Simulation summary

compound  space group  system  theory  remark  result
SrSbBr  C2/m  temperature: 300  r2SCAN+rVV10  without scattering by electrons; metallic, and in good metals electrons carry most of the heat; the lattice part leaves out scattering by electrons, so may be too high  highest principal lattice thermal conductivity (LTC) at 300 K from an r2SCAN phonon BTE calculation 3.17 W/mK; mean κ_lat at 300 K with no phonon–isotope scattering (r2SCAN phonon BTE) 2.38 W/mK; r2SCAN-BTE κl ∥ a at 300 K 3.17 W/mK; κph(300 K) parallel to b from the Peierls–Boltzmann equation at the r²SCAN level 2.52 W/mK; lattice contribution to the c-axis thermal conductivity at 300 K from Boltzmann transport theory at the r2SCAN level 1.41 W/mK
TlTiSbO₆  P312  -  DFT (r2SCAN)  -  highest principal lattice thermal conductivity (LTC) at 300 K from an r2SCAN phonon BTE calculation 6.72 W/mK
MgMnTe₂  I-42d  temperature: 300  DFT (r2SCAN)  without scattering by spins  highest principal lattice thermal conductivity (LTC) at 300 K from an r2SCAN phonon BTE calculation 12.32 W/mK; mean κ_lat at 300 K with no phonon–isotope scattering (r2SCAN phonon BTE) 12.53 W/mK; r2SCAN-BTE κl ∥ a at 300 K 12.32 W/mK; κph(300 K) parallel to b from the Peierls–Boltzmann equation at the r²SCAN level 12.32 W/mK; lattice contribution to the c-axis thermal conductivity at 300 K from Boltzmann transport theory at the r2SCAN level 11.89 W/mK
Zn₂VN₃  Cmc2₁  -  DFT (r2SCAN)  -  highest principal lattice thermal conductivity (LTC) at 300 K from an r2SCAN phonon BTE calculation 28.70 W/mK
Sb₂Te₂S  R-3m  -  r2SCAN+rVV10  -  highest principal lattice thermal conductivity (LTC) at 300 K from an r2SCAN phonon BTE calculation 2.10 W/mK
RhSbSe  P213  -  DFT (r2SCAN)  -  highest principal lattice thermal conductivity (LTC) at 300 K from an r2SCAN phonon BTE calculation 16.13 W/mK
ordered ZnTe₀.₂₅Se₀.₇₅  R3m  -  r2SCAN+rVV10  -  highest principal lattice thermal conductivity (LTC) at 300 K from an r2SCAN phonon BTE calculation 13.08 W/mK
BaS₃  P-42₁m  -  DFT (r2SCAN)  -  highest principal lattice thermal conductivity (LTC) at 300 K from an r2SCAN phonon BTE calculation 1.83 W/mK
Zn2BeO3  Imm2  -  r2SCAN+rVV10  -  highest principal lattice thermal conductivity (LTC) at 300 K from an r2SCAN phonon BTE calculation 26.91 W/mK
Rb2CuTaTe4  Fddd  temperature: 300  r2SCAN+rVV10  -  highest principal lattice thermal conductivity (LTC) at 300 K from an r2SCAN phonon BTE calculation 0.79 W/mK; mean κ_lat at 300 K with no phonon–isotope scattering (r2SCAN phonon BTE) 0.49 W/mK; r2SCAN BTE 4ph share of heat-carrying phonon scattering at T = 300 K 14.6 %; Λ50 at 300 K (phonon BTE, r2SCAN) 11.4 nm; r2SCAN-BTE κl ∥ a at 300 K 0.79 W/mK; κph(300 K) parallel to b from the Peierls–Boltzmann equation at the r²SCAN level 0.43 W/mK
CdGaAsS  R3m  -  DFT (r2SCAN)  -  highest principal lattice thermal conductivity (LTC) at 300 K from an r2SCAN phonon BTE calculation 14.70 W/mK; κL(isotopically pure)/κL(natural) − 1 (r2SCAN, 300 K) 3.4 %
In₄Te₃  Pnnm  -  r2SCAN+rVV10  -  highest principal lattice thermal conductivity (LTC) at 300 K from an r2SCAN phonon BTE calculation 0.91 W/mK
ordered ZnTe₀.₈Se₀.₂  Imm2  -  r2SCAN+rVV10  -  highest principal lattice thermal conductivity (LTC) at 300 K from an r2SCAN phonon BTE calculation 12.16 W/mK
Hf₂GaC  P6₃/mmc  temperature: 300  r2SCAN+rVV10  without scattering by electrons; metallic, and in good metals electrons carry most of the heat; the lattice part leaves out scattering by electrons, so may be too high  highest principal lattice thermal conductivity (LTC) at 300 K from an r2SCAN phonon BTE calculation 10.04 W/mK; mean κ_lat at 300 K with no phonon–isotope scattering (r2SCAN phonon BTE) 9.10 W/mK; r2SCAN-BTE κl ∥ a at 300 K 10.04 W/mK; κph(300 K) parallel to b from the Peierls–Boltzmann equation at the r²SCAN level 10.04 W/mK; lattice contribution to the c-axis thermal conductivity at 300 K from Boltzmann transport theory at the r2SCAN level 6.96 W/mK
BaTa₂O₆  Pbam  -  DFT (r2SCAN)  -  highest principal lattice thermal conductivity (LTC) at 300 K from an r2SCAN phonon BTE calculation 8.76 W/mK
Li₂SnSeS₂  Cmc2₁  -  r2SCAN+rVV10  -  highest principal lattice thermal conductivity (LTC) at 300 K from an r2SCAN phonon BTE calculation 6.89 W/mK
ordered Mg₀.₅Hg₀.₂₅Cd₀.₂₅S  I-42m  -  DFT (r2SCAN)  -  highest principal lattice thermal conductivity (LTC) at 300 K from an r2SCAN phonon BTE calculation 4.84 W/mK
ordered Mg₀.₂Cd₀.₈O  I-4  -  DFT (r2SCAN)  -  highest principal lattice thermal conductivity (LTC) at 300 K from an r2SCAN phonon BTE calculation 8.32 W/mK
ordered Hg₀.₅Cd₀.₅Te  P-4m2  -  r2SCAN+rVV10  -  highest principal lattice thermal conductivity (LTC) at 300 K from an r2SCAN phonon BTE calculation 0.86 W/mK
stannite Cu₂HgGeS₄  -  -  DFT (r2SCAN)  -  highest principal lattice thermal conductivity (LTC) at 300 K from an r2SCAN phonon BTE calculation 2.28 W/mK; mean κ_lat at 300 K with no phonon–isotope scattering (r2SCAN phonon BTE) 1.93 W/mK; r2SCAN BTE 4ph share of heat-carrying phonon scattering at T = 300 K 25.9 %; Λ50 at 300 K (phonon BTE, r2SCAN) 68.2 nm; r2SCAN-BTE κl ∥ a at 300 K 2.28 W/mK; κph(300 K) parallel to b from the Peierls–Boltzmann equation at the r²SCAN level 2.28 W/mK
CdSnP₂ chalcopyrite  -  -  r2SCAN+rVV10  -  highest principal lattice thermal conductivity (LTC) at 300 K from an r2SCAN phonon BTE calculation 16.78 W/mK
BaW₂O₄(AsO₄)₂  P2₁/c  -  DFT (r2SCAN)  -  highest principal lattice thermal conductivity (LTC) at 300 K from an r2SCAN phonon BTE calculation 3.36 W/mK
MgAl₂SnAs₄  I-42m  -  r2SCAN+rVV10  -  highest principal lattice thermal conductivity (LTC) at 300 K from an r2SCAN phonon BTE calculation 21.11 W/mK
Mg2ScSbO6  R3  -  DFT (r2SCAN)  -  highest principal lattice thermal conductivity (LTC) at 300 K from an r2SCAN phonon BTE calculation 12.10 W/mK